Calculated properties

PET-OMat-S (machine-learned potential) gives Si substituting for Ge in Sc4Ge3 (I-43d) (1 in 12) a substitution energy of 0.29 eV.